optB88-vdW//rev-vdW-DF2 predicts that the dissociation of adsorbed CH3CH2OH into adsorbed CH2CH2OH and H on Ru(0001) at an EtCp precoverage of 1.9 nm⁻² (supercell area of 1.59 nm²) (remark: not checked against measurements) has a ΔE_rxn (species adsorbed separately) of -0.06 eV.

r2SCAN+rVV10//rev-vdW-DF2 predicts that CH4* → CH3* + H* on Ir(111) (remark: not checked against measurements) has a ΔE_rxn (species adsorbed separately) of -0.25 eV.

optB88-vdW//rev-vdW-DF2 predicts that the reaction Mo(N(CH3)2)3* → Mo(N(CH3)2)2* + N(CH3)2* on Mo(110) (remark: this method puts whole depositions too far uphill) has a ΔE_rxn (species adsorbed separately) of -0.78 eV.

rev-vdW-DF2//r2SCAN+rVV10 gives the reaction [C4H4N]* + Ru(EtCp)2 → EtCp* + [C4H4N]Ru(EtCp)* (Ru(EtCp)2 = bis(ethylcyclopentadienyl)ruthenium) at a full inhibitor layer of pyrrole (bound by pyrrole → C4H4N* + ½ H2; 3.9 per nm²) on bare TiN(100) surface (surface cell area 1.78 nm²) (remark: not checked against measurements) a reaction energy from the separated reactants to the adsorbed products of 1.79 eV.

RPBE//rev-vdW-DF2 gives scission of surface-bound CCO into surface-bound CO and a carbon adatom on W(110) (remark: not checked against measurements) a ΔE_rxn (species adsorbed separately) of -0.22 eV.

r2SCAN+rVV10//rev-vdW-DF2 predicts that the reaction SiF2CH3* → CH3* + SiF2* on Si-terminated IrSi(011) (axes b < a < c) (remark: not checked against measurements) has a ΔE_rxn (species adsorbed separately) of -0.62 eV.

RPBE//rev-vdW-DF2 predicts that dissociation of adsorbed CH3CHCH3 into CH3CCH3* and H* on Al-terminated Al3Ti(110) (remark: not checked against measurements) has a ΔE_rxn (species adsorbed separately) of 0.68 eV.

ωB97M-V//r2SCAN+rVV10 predicts that the reaction BuCCH → C6H9* + H* (by C-H scission; BuCCH = 1-hexyne) on a-HfO2 with a surface OH coverage of 6.7 per nm² (surface cell area 1.19 nm²) (remark: not checked against measurements; one patch of a glass that a learned potential made) has a reaction energy from the separated reactants to the adsorbed products of -0.43 eV.

r2SCAN on r2SCAN+rVV10 geometries gives the reaction Si-O + NH3 → Si-NH2 + H-O of one molecule with one Si-O bond in non-crystalline Si4O5N2 (attack on Si bonded to 3 O and 1 N, cleaving one typical 1.62 Å bond to O that bridges 2 Si at 124°) (remark: the same calculation in r2SCAN+rVV10 missed its lab check on reaction energies; a learned potential made the glass; other bonds change too; the attacked bond doesn't fully break) an energy of reaction from the separated gas molecule and glass, negative when energetically favored of 1.67 eV.

RPBE//rev-vdW-DF2 predicts that the reaction Co(Cp)* → Co* + (Cp)* on Si-terminated CoSi2(111) (remark: this method puts whole depositions too far uphill) has a ΔE_rxn (species adsorbed separately) of 1.25 eV.

rev-vdW-DF2 on r2SCAN+rVV10 geometries predicts that the reaction B-N + H2 → B-H + H-N of one molecule with one B-N bond in amorphous SiBCN with 8% H (modelled as Si28B24N54C8H10) (lowest found in a search over such bonds) (remark: the same calculation in r2SCAN+rVV10 missed its lab check on reaction energies; the glass is a bond-switching model; this glass's gap and easiest reactions may be those of defects) has an energy of reaction from the separated gas molecule and glass, negative when energetically favored of -1.42 eV.

r2SCAN+rVV10//rev-vdW-DF2 gives the elementary step CH3Cl* → CH3* + Cl* at the Ni/Si-terminated (111) surface of NiSi (remark: not checked against measurements) a ΔE_rxn (species adsorbed separately) of -2.77 eV.

RPBE//rev-vdW-DF2 predicts that the reaction Ta(CH3)Cl* → TaCl* + CH3* on Si-terminated TaSi2(10-12) (remark: this method puts whole depositions too far uphill) has a ΔE_rxn (species adsorbed separately) of -0.51 eV.

r2SCAN+rVV10 gives the reaction O-H* + HfCp(NMe2)3 → O-Hf(C5H5)(NMe2)2* + HNMe2 (HfCp(NMe2)3 = (cyclopentadienyl)tris(dimethylamido)hafnium) at a full inhibitor layer of 1,3-dimethylimidazol-2-ylidene (bound by IMe + H* → C5H9N2*; 0.7 per nm²) on amorphous SiO2 with 4.1 OH per nm² (1.45 nm² cell) (remark: not checked against measurements; one patch of a glass that a learned potential made; the separated products may be too high; the slab has a lower form) a reaction energy from the separated reactants to the separated products of -1.67 eV.

RPBE//rev-vdW-DF2 gives RhH(PF3)* → Rh(PF3)* + H* on Rh(111) (remark: this method puts whole depositions too far uphill; a ligand is bound by another atom than usual) a ΔE_rxn (species adsorbed separately) of -0.04 eV.

optB88-vdW//r2SCAN+rVV10 gives the reaction Ru(EtCp)2 → C14H17Ru* + H* (by C-H scission; Ru(EtCp)2 = bis(ethylcyclopentadienyl)ruthenium) at a full inhibitor layer of trichloro(propyl)silane (bound by Si(nPr)Cl3 → SiC3H7Cl2* + Cl*; 2.0 per nm²) on bare Cu(111) (1.48 nm² cell) (remark: not checked against measurements; the inhibitors move aside, over an unknown barrier) a reaction energy from the separated reactants to the adsorbed products of 0.26 eV.

HSE06-D3(BJ)//r2SCAN+rVV10 predicts that the reaction BH2* → BH* + H* (decomposition of an adsorbed fragment; the group's H moves to a surface Si atom that is three or more bonds from its site, and its B atom bonds to a surface Si atom that is two bonds from its site) at the two atoms of one dimer (Si-BH2 and Si-H) on otherwise clean Si(001)-2×1 with one P atom in the nearest like top site not bonded to the site (2.36 nm² supercell) (remark: not checked against measurements; a bare dimer is flat rather than buckled in some state; the surface rearranged as it relaxed) has an energy change of the reaction of -0.42 eV and a reaction energy to the product at the most stable site found of -0.67 eV.

RPBE//rev-vdW-DF2 predicts that dissociation of adsorbed AlBrI2 into AlI2* and Br* on Al-terminated Al3Ta(110) (remark: this method puts whole depositions too far uphill) has a ΔE_rxn (species adsorbed separately) of 0.21 eV.

optB88-vdW//rev-vdW-DF2 gives SiBr2Cl2* dissociation to SiBrCl2* + Br* over the hexagonal MoSi2(10-11) surface with Si termination (remark: not checked against measurements; the surface itself rearranges) a ΔE_rxn (species adsorbed separately) of -0.94 eV.

optB88-vdW//r2SCAN+rVV10 predicts that the reaction Mo(CO)6 → Mo(CO)5* + CO on OH-terminated a-MoO3 (4.1 OH/nm²) as a model for molybdenum native oxide (surface cell area 1.46 nm²) (remark: not checked against measurements; one patch of a glass that a learned potential made) has a reaction energy from the separated reactants to the separated products of 0.10 eV.

rev-vdW-DF2 gives the surface reaction SiBr3N(CH3)2(a) → SiBr2N(CH3)2(a) + Br(a) on the Si termination of TiSi(210) (unit cell axes b < c < a) (remark: not checked against measurements) a ΔE_rxn (species adsorbed separately) of -1.67 eV.

RPBE//rev-vdW-DF2 predicts that PF* + * → F* + P* on Al/Co-terminated CoAl(110), with * a surface site (remark: not checked against measurements) has a ΔE_rxn (species adsorbed separately) of -0.32 eV.

RPBE//rev-vdW-DF2 gives CH3N(C)CH2CH(CH3)O* → CH3N(C)CH2CH(CH2)O* + H* on Ni(111) (remark: not checked against measurements) a ΔE_rxn (species adsorbed separately) of 0.82 eV.

HSE06-D3(BJ)//r2SCAN+rVV10 gives the reaction [C2H3O2]* + Ru(cymene)(chd) → [C2H3O2]Ru(cymene)* + chd (Ru(cymene)(chd) = (1,3-cyclohexadiene)(p-cymene)ruthenium) at a full inhibitor layer of acetic acid (bound by AcOH + NH2* → C2H3O2* + NH3; 4.3 per nm²) on amorphous Si3N4 film surface with NH2 and NH site densities of 4.3 and 4.3 nm⁻², respectively (surface cell area 1.16 nm²) (remark: not checked against measurements; its edge-sharing tetrahedra may be unusually reactive; one patch of a glass that a learned potential made; the slab has a lower form) a reaction energy from the separated reactants to the separated products of 2.53 eV.